Q: What does DFT-PBEsol give for Ru (at p = 4 GPa)?
A: The density of states within about 0.2 eV of the Fermi level is 0.752 states/eV per atom and the mean Fermi velocity is 7.105 10⁵ m/s.

Task: estimate the DFT-PBEsol result for NbBGe2 (space group R3m, no. 160).
Answer: density of states within about 0.2 eV of the Fermi level 0.327 states/eV per atom and mean Fermi velocity 6.595 10⁵ m/s

Q: What does DFT (LDA) give for Pd3Ni5 (space group Pm, no. 6)?
A: The density of states within about 0.2 eV of the Fermi level is 2.017 states/eV per atom, the spin polarisation near the Fermi level is -77.50 % and the largest spin moment on one atom is 0.721 μB.

Q: What does DFT (LDA) give for SrMg2Pb (space group P4/mmm, no. 123)?
A: The density of states within about 0.2 eV of the Fermi level is 0.516 states/eV per atom and the mean Fermi velocity is 6.286 10⁵ m/s.

Q: What does DFT-PBEsol give for AgCuSn (space group I4mm, no. 107) (at p = 16 GPa)?
A: The density of states within about 0.2 eV of the Fermi level is 0.241 states/eV per atom and the mean Fermi velocity is 11.02 10⁵ m/s.

Q: What does MS2 give for L12 LuGa3?
A: The density of states within about 0.2 eV of the Fermi level is 0.399 states/eV per atom.

Task: estimate the DFT-PBEsol result for L21 Ni2MnSn (+0.8% (111) biaxial strain).
Answer: density of states within about 0.2 eV of the Fermi level 0.656 states/eV per atom, mean Fermi velocity 4.369 10⁵ m/s, spin polarisation near the Fermi level -27.87 %, largest spin moment on one atom 3.380 μB, energy relative to the unstrained cell 1.507 meV/atom and mean in-plane stress, positive in tension 2.489 GPa

Q: What does DFT (LDA) give for α-SnO (+0.8% (100) biaxial strain)?
A: The density of states within about 0.2 eV of the Fermi level is 0.050 states/eV per atom, the energy relative to the unstrained cell is 0.248 meV/atom and the mean in-plane stress, positive in tension is 0.325 GPa.

Task: estimate the WC result for Co5Cu (space group P-62m, no. 189) (under uniaxial strain of +3.6% in the [1-100] direction).
Answer: density of states within about 0.2 eV of the Fermi level 0.774 states/eV per atom, spin polarisation near the Fermi level -59.47 % and largest spin moment on one atom 1.655 μB

Task: estimate the DFT-PBE result for Ga2PSb (space group R3m) (remark: doubtful).
Answer: density of states within about 0.2 eV of the Fermi level 0.048 states/eV per atom

Q: What does DFT (r2SCAN) give for Pb2NCl (space group R-3m, no. 166)?
A: The density of states within about 0.2 eV of the Fermi level is 0.089 states/eV per atom.

Q: What does DFT-PBE give for MoSi2 (space group P6222) (on the lattice of CrSi2) (remark: doubtful)?
A: The density of states within about 0.2 eV of the Fermi level is 0.023 states/eV per atom.

Q: What does WC give for FeNi (space group Pm-3m, no. 221)?
A: The density of states within about 0.2 eV of the Fermi level is 1.589 states/eV per atom, the mean Fermi velocity is 2.425 10⁵ m/s, the spin polarisation near the Fermi level is -81.24 % and the largest spin moment on one atom is 2.774 μB.
As measured, Fe0.5Ni0.5 (alloy, Fm-3m) has an ordered moment of 2.6 μB (for Fe, neutron diffraction and magnetometry).

Q: What does DFT-PBE give for V3Cr3Ga2 (space group Pmm2)?
A: The density of states within about 0.2 eV of the Fermi level is 1.030 states/eV per atom.

Q: What does DFT-PBEsol give for W6RhPt (space group P4/mmm) (+2% biaxial strain in the (001) plane, other dimensions held)?
A: The density of states within about 0.2 eV of the Fermi level is 0.931 states/eV per atom, the energy relative to the unstrained cell is 23.75 meV/atom and the mean in-plane stress, positive in tension is 12.11 GPa.

Task: estimate the DFT-PBEsol result for Pt6GeSi2 (space group P31m) (+2.25% biaxial strain in the (0001) plane) (remark: doubtful: the cell's symmetry or starting geometry may have kept it from a lower structure).
Answer: density of states within about 0.2 eV of the Fermi level 0.183 states/eV per atom, energy relative to the unstrained cell 6.257 meV/atom and mean in-plane stress, positive in tension 3.369 GPa

Task: estimate the DFT-PBE result for HfTaCSi (space group P4/mmm, no. 123).
Answer: density of states within about 0.2 eV of the Fermi level 0.392 states/eV per atom and mean Fermi velocity 5.749 10⁵ m/s

Q: What does vdW-DF give for TaMoW2 (space group Pmmm, no. 47)?
A: The density of states within about 0.2 eV of the Fermi level is 0.431 states/eV per atom and the mean Fermi velocity is 7.285 10⁵ m/s.

Q: What does DFT-PBEsol give for ordered Hf0.5Zr0.5N (space group P-6m2, no. 187) ((0001)-plane biaxial strain: +2.4%, cell clamped out of plane)?
A: The density of states within about 0.2 eV of the Fermi level is 0.254 states/eV per atom, the energy relative to the unstrained cell is 26.25 meV/atom and the mean in-plane stress, positive in tension is 14.94 GPa.

Q: What does DFT-PBE give for KCoMnAs2 (space group I-4m2, no. 119) (remark: doubtful)?
A: The density of states within about 0.2 eV of the Fermi level is 0.372 states/eV per atom, the spin polarisation near the Fermi level is -27.49 % and the largest spin moment on one atom is 2.212 μB.

Task: estimate the rSCAN result for PbSiCSn (space group P3m1, no. 156).
Answer: density of states within about 0.2 eV of the Fermi level 0.285 states/eV per atom and mean Fermi velocity 8.356 10⁵ m/s

Task: estimate the DFT-PBE result for ordered Hf0.5Ti0.5Ge (space group Pmn21, no. 31) (same cell size and shape as HfTiSi2).
Answer: density of states within about 0.2 eV of the Fermi level 0.242 states/eV per atom

Q: What does GFN1-xTB (tight binding) give for Ge3Si2C (space group P3m1, no. 156)?
A: The density of states within about 0.2 eV of the Fermi level is 0.133 states/eV per atom, the shear modulus (Hill average) is 18.05 GPa, the Young's modulus (Hill average) is 50.62 GPa, the elastic constant C11 is 102.6 GPa, the elastic constant C12 is 91.07 GPa and the elastic constant C13 is 55.33 GPa.

Q: What does r2SCAN+rVV10 give for fluorite-type CoSi2?
A: The density of states within about 0.2 eV of the Fermi level is 0.319 states/eV per atom and the mean Fermi velocity is 7.931 10⁵ m/s.

Task: estimate the DFT-PBE result for Ti4MoCN4 (space group Imm2, no. 44) (under uniaxial strain of +0.75% in the [010] direction).
Answer: density of states within about 0.2 eV of the Fermi level 0.469 states/eV per atom, energy relative to the unstrained cell 1.017 meV/atom and uniaxial stress, positive in tension 4.070 GPa

Q: What does revTPSS give for Y2CuO4 (space group I4/mmm) (on the lattice of Gd2CuO4) (remark: doubtful)?
A: The density of states within about 0.2 eV of the Fermi level is 0.098 states/eV per atom.

Q: What does MS2 give for Cu2CdGeO4 (space group I4mm, no. 107) (same cell size and shape as Cu2CdSnO4)?
A: The density of states within about 0.2 eV of the Fermi level is 0.384 states/eV per atom.

Q: What does DFT (r2SCAN) give for a sheet of CaSnSe2Te?
A: The density of states within about 0.2 eV of the Fermi level is 0.837 states/eV per atom.

Q: What does WC give for Nb6SiAs (space group Pm-3, no. 200) (same cell size and shape as V6SiAs)?
A: The density of states within about 0.2 eV of the Fermi level is 0.808 states/eV per atom.

Task: estimate the AM05 result for AuAg3 (space group Cmmm, no. 65) (strained +3.6% in shear between [010] and [100]).
Answer: density of states within about 0.2 eV of the Fermi level 0.282 states/eV per atom, energy relative to the unstrained cell 2.871 meV/atom and shear stress 1.628 GPa

Q: What does DFT-PBEsol give for TaAg (space group Cmmm, no. 65) (same cell size and shape as WAg)?
A: The density of states within about 0.2 eV of the Fermi level is 0.677 states/eV per atom and the mean Fermi velocity is 5.840 10⁵ m/s.

Task: estimate the DFT-PBE result for HfZr2N3 (space group P-3m1, no. 164) (+2.25% strain along [0001], no Poisson relaxation).
Answer: density of states within about 0.2 eV of the Fermi level 0.328 states/eV per atom, energy relative to the unstrained cell 7.301 meV/atom and uniaxial stress, positive in tension 8.797 GPa